Simulation summary

| crystal | symmetry | case | theory | remark | result |
|---|---|---|---|---|---|
| short-circuited Al(111)/wurtzite Al<sub>0.67</sub>Sc<sub>0.33</sub>N(0001)/Al(111) capacitor | - | 8 cation planes thick, ordered alloy with zigzag chains of the rarer cation, fcc Al strained to fit the film, abrupt single-domain model, with 1/3 N removed for each outermost cation at its top interface, polarized away from the top interface | PBEsol on r2SCAN+rVV10 geometries | not checked against measurements; an electrode reconstructed in the reference capacitor; includes any change in the interface's reconstruction | energy change from the stoichiometric interface (relative to N2 at 0 K, uncorrected) 3.18 eV per N removed |
| Al(CH<sub>3</sub>)Cl* → Al(CH<sub>3</sub>)* + Cl* on Cu(111) | - | - | harmonic transition-state theory on rev-vdW-DF2 | this method missed its lab check on barriers; the saddle has no imaginary mode on a rigid slab | log10 k<sub>fwd</sub> (s⁻¹) at 200 °C 9.6; log10 k<sub>fwd</sub> (s⁻¹) at 300 °C 10.1; log10 k<sub>fwd</sub> (s⁻¹) at 400 °C 10.5; lg(k<sub>rev</sub>/s⁻¹) at 300 °C, site-normalised, unit coverages 12.0 |
| gas-phase ion-pair formation e⁻ + InMe(tBu) → In(tBu)⁺ + CH3⁻ + e⁻ | - | - | B2GP-PLYP-D3(BJ)//ωB97X-D3(BJ) | not checked against measurements | E<sub>th</sub> (thermochemical, 0 K) 7.47 eV |
| Ti-substituted Pca2₁ Hf<sub>0.5</sub>Zr<sub>0.5</sub>O<sub>2</sub>, 9.38% of cation sites | - | no applied stress, one SQS realization with cell contents Zr<sub>15</sub>Hf<sub>14</sub>Ti<sub>3</sub>O<sub>64</sub> | r2SCAN+rVV10 | - | effective coordination of O atoms 3.3; average length of bonds to O 2.117 Å |
| H-passivated Si(111) surface with one H bonded to each top-layer Si | - | band of the rock of CH3 bonded to Si (mixed with the antisymmetric Si-C stretch of CH3 bonded to Si; the 3rd highest in wavenumber of 3 such; 3 modes per cell) at the reacting site after the step Si-H* + SiMe3(NMe2) → Si-SiMe3* + HNMe2, slab model with a cell area of 1.2 nm² | r2SCAN+rVV10 | not checked against measurements; this method's intensities are noisy on Si and Ge, and weak ones by twofold or more; the product may have lower forms | per-cell infrared absorption intensity for light polarized normal to the surface 0.2 km/mol |
| R3m InGaZnO<sub>4</sub> with 25% of the In atoms replaced by Ge (3.1×10²¹ cm⁻³) | - | layered Ga/Zn ordering, periodically repeated neutral impurities, r2SCAN lattice of the pure host crystal, spin-orbit coupling not included | LAK on r2SCAN geometries | the same calculation in HSE06 missed its lab check | computed band gap change of the undoped host at the same electron concentration in a jellium background 0.034 eV; upward shift of the absorption onset energy (pristine host, same electron density, uniform neutralising background) 2.003 eV; electron optical effective mass (undoped host, same electron concentration, jellium background) 0.644 mₑ; unscreened Drude plasma energy with the dopants replaced by jellium at the same free-electron density 2.56 eV |
| clean Pt(111) | - | one impact of a neutral 14.3 eV Xe atom, incident axis tilted 45° from the surface normal, two top-layer Pt atoms 1.09 and 1.00 Å off axis, slab T = 0 K, depth from the top host atom (+ below, − above) | r2SCAN molecular dynamics | one trajectory, not a mean | distance from the impinging particle to its closest neighbor after 87.7 fs of simulation time 1.98 Å; distance from the impinging particle to its closest neighbor after 96.1 fs of simulation time 2.12 Å; distance from the impinging particle to its closest neighbor after 137.8 fs of simulation time 2.84 Å; distance from the impinging particle to its closest neighbor after 177.6 fs of simulation time 3.25 Å; distance from the impinging particle to its closest neighbor after 236.9 fs of simulation time 4.07 Å; distance from the impinging particle to its closest neighbor after 276.5 fs of simulation time 4.77 Å |
| surface reaction Al(N(CH<sub>3</sub>)<sub>2</sub>)(C5H5)* → Al(N(CH<sub>3</sub>)<sub>2</sub>)* + C5H5* on NiAl(110) (Al/Ni termination) | - | - | optB88-vdW//rev-vdW-DF2 | the same calculation in rev-vdW-DF2 missed its lab check; no saddle was found on the path | energy barrier of the proposed pathway from the adsorbed reactant 1.05 eV |
| reaction GaHI<sub>2</sub>(g) + e⁻ → GaHI⁻(g) + I(g) | - | - | ωB97M-V//ωB97X-D3(BJ) | not checked against measurements | E<sub>th</sub> (thermochemical, 0 K) 0.71 eV |
| SiCl<sub>3</sub>OC(CH<sub>3</sub>)(CHC(CH<sub>3</sub>)(O))(ads) → acac(ads) + SiCl<sub>3</sub>(ads) on NiSi(111) (Ni/Si-terminated) | - | acac: acetylacetonate | r2SCAN+rVV10//rev-vdW-DF2 | the same calculation in rev-vdW-DF2 missed its lab check; a lower, chelated state may have been missed; only an estimate, as no saddle converged | energy barrier for the surface reaction from the adsorbed initial state 1.22 eV |
| IGZO | R3m | W replacing Zn (W<sub>Zn</sub>), ordered cell, defect charge +4, defect density 1e20 cm⁻³, relaxation time approximation at 300 K, scattering by free carriers not included | r2SCAN + T-matrix and Boltzmann transport | this method missed its lab check on dopants that give free carriers; the defect's scattering is probably a little low; the real, disordered material conducts heat much less well | 50% accumulation frequency of the lattice thermal conductivity 1.1 THz; MFP below which phonons contribute 50% of the lattice thermal conductivity 390 nm |
| Ga-Zn-O in the amorphous phase (Ga:Zn at. ratio 1:2) | - | Zn atom (with a share of the trapped electrons; neighbours O at 2.05, 2.14 and 2.14 Å; nearest metal Ga at 2.46 Å; 2.31 Å from the defect) at interstitial H (charge -1; as a hydroxyl; nearest metals Ga at 2.3 Å, Zn at 2.3 Å, Zn at 2.4 Å, Zn at 2.6 Å and Zn at 2.7 Å) | HSE06 ΔSCF on r2SCAN geometries | not checked against measurements; a learned potential made the glass; metals trap two of the electrons, and in HSE06 such forms are almost never as stable as charge +1; includes a lasting rearrangement of the glass; without the cell's charged background, about 0.2 eV higher per unit of positive charge | E<sub>B</sub>(Zn 2p) − ⟨E<sub>B</sub>(Zn 2p, defect-free film)⟩ -0.25 eV |
| interface-adjacent H interstitial in the Al<sub>2</sub>O<sub>3</sub>/GaN(0001) heterostructure | - | N-face (000-1) GaN against Al<sub>2</sub>O<sub>3</sub>, interface 2, 5.1 Å into the GaN, neighbours 1 N (charge +1) or 3 Ga (charge -1) | DFT (r2SCAN) | one site in one model; one charge is only metastable; the same calculation in HSE06 missed its lab check | +1/0 trap level above the GaN valence band edge 3.21 eV |
| interstitial Zn in a-SiN:H with 20 at.% H | - | q = +2, E<sub>F</sub> = E<sub>g</sub>/2 above the VBM, average of the lowest-energy sites of all cells | PBEsol on r2SCAN geometries | not checked against measurements; the glass is a bond-switching model; the guest binds to a flaw of the glass in some cells | insertion energy relative to bulk Zn 2.04 eV; solution energy relative to a free Zn atom 0.46 eV |
| aqueous [Ir(NH<sub>3</sub>)<sub>5</sub>(H<sub>2</sub>O)] complex with a net charge of +4 | - | octahedral, S = 1/2 | B3LYP-D4/C-PCM with no outer waters | - | length of the O–H bond to the most positive H atom 0.979 Å; zero-point energy 593.1 kJ mol⁻¹; iridium coordination number (CN) 6 |
| clean Ru(0001) | - | inhibitor layer of methoxytrimethylsilane (bound by SiMe3(OMe) → SiC4H11O* + ½ H2), 1.57 nm² periodic slab model | rev-vdW-DF2//r2SCAN+rVV10 | r2SCAN+rVV10 missed its lab check on layers' densities and losses | ΔE<sub>rxn</sub> per added molecule, 0 → 0.6 nm⁻² -0.97 eV |
| one Ge atom filling a monovacancy 2.4 Å beneath the Al(111) surface | - | - | rev-vdW-DF2 | - | height of the germanium atom over the uppermost atoms of the pristine surface -2.41 Å; Ge displacement from the ideal lattice site 0.02 Å; distance from the germanium atom to its nearest aluminum neighbor 2.84 Å; Bader net atomic charge Q(Ge) -1.06 e; Δr<sub>max</sub> (host atoms) 0.02 Å |
| amorphous SiOCN containing 11 atomic percent hydrogen (modeled as Si<sub>40</sub>O<sub>40</sub>N<sub>18</sub>C<sub>10</sub>H<sub>14</sub>) | - | reaction Si-N + NH3 → Si-NH2 + H-N of one molecule with one Si-N bond, one representative bond, r = 1.73 Å, attacked atom Si (neighbors O ×2, N ×1, C ×1), leaving atom N (neighbors Si ×3, angles to the bond 116°/118°) | transition-state theory on r2SCAN+rVV10 | not checked against measurements; the glass is a bond-switching model; the attacked bond doesn't fully break; a higher saddle may lie on the way; no tunnelling or back reaction | decadic logarithm of the kinetic prefactor in s⁻¹ with the zero-point vibrational term at 25 °C 11.7; log₁₀ of the elementary-step rate constant in s⁻¹ once the molecule has reached the bond, at 400 °C -10.3; log₁₀ k<sub>eff</sub> (effective rate per bond in s⁻¹, equilibrium with 1 bar gas, 400 °C) -11.8; decadic logarithm of the kinetic prefactor in s⁻¹ with the zero-point vibrational term at 400 °C 10.9; log₁₀ of the elementary-step rate constant in s⁻¹ once the molecule has reached the bond, at 900 °C -1.5; log₁₀ k<sub>eff</sub> (effective rate per bond in s⁻¹, equilibrium with 1 bar gas, 900 °C) -4.6 |
| osmium | P6<sub>3</sub>/mmc | free-standing [0001] nanowire (d = 0.46 nm), periodic cell containing 5 atoms | PBEsol on rescaled r2SCAN geometries | the relaxation wasn't fully converged; functionals differ widely on its moments | largest local magnetic moment on any atom 0.32 μ_B; lowest site magnetic moment (largest moment taken as positive) -0.02 μ_B; summed site magnetic moments Σm_i per 5-atom cell 0.36 μ_B |
| the reaction AlCl2I* → AlCl2* + I* on Al/Sc-terminated Al3Sc(111) | - | - | rev-vdW-DF2 | this method missed its lab check | energy barrier for the surface reaction from the adsorbed initial state 0.09 eV; E<sub>a</sub>,app (from the gas-phase reactant) -2.09 eV |
| MoCl<sub>5</sub> on NH-precovered Mo(110) (10.7 NH/nm²) | - | periodic surface cell of 1.12 square nanometres | rev-vdW-DF2 | the layer rearranges into a higher form than its reference, and a lower one may exist; an adsorbed state may be short-lived | net charge of the adsorbed species by Bader analysis -1.19 e; ΔΦ<sub>ads</sub> 2.28 eV; upper end of the adsorbate's harmonic vibrational spectrum 334 1/cm |
| gas-phase abstraction Pt(CH3)3Cp + H → Pt(CH2)(CH3)2Cp + H2 | - | - | PW6B95-D3(BJ)//ωB97X-D3(BJ) | the same calculation in ωB97M-V missed its lab check on transition metals' reaction enthalpies | Δ<sub>r</sub>H(298 K) -17.1 kJ mol⁻¹ |
| Cu<sub>80</sub>N<sub>20</sub> in the amorphous state | - | melt-quenched, static structure | LDA + Kubo-Greenwood on PBEsol geometries | the same calculation in r2SCAN missed its lab check on glasses; some light atoms bonded to each other; partly a metal with trapped N2 molecules; its elements have begun to separate, so it may depend on the cell's size; not fully relaxed; a learned potential made the glass | residual dc resistivity 205 μΩ-cm |
| aqueous [Ru(C2O4)2(H2O)2]⁻ | - | octahedral, doublet, ligand bound by 4 carboxyl O; ligand, in any protonation state: oxalate | B3LYP-D4/C-PCM with no outer waters | - | d<sub>min</sub>(Ru–O_carboxyl) 2.011 Å; greatest interatomic distance between ruthenium and a carboxyl oxygen bonded to it 2.049 Å; Ru–O<sub>w</sub> bond distance 2.096 Å |